DFT results

Within DD-RSH-CAM, ordered Hf₀.₅Zr₀.₂₅Ti₀.₂₅O₂ (Cmm2) is found to have a calculated band gap of 5.59 eV.